crystal, symmetry, method, remark, formation energy [eV/atom]
cobalt indium tin antimonide (Co2In2SnSb), No. 160, LDA, -, 0.03
YSb2, P4/nmm, HSE06, doubtful: it includes the strain energy of another functional's geometry, -0.79